Simulation summary

[derived from the RPA on formation and cohesion (on r²SCAN's orbitals)] Ca2In [No. 62]: energy of formation of the compound per atom of calcium at the RPA level = -0.54 eV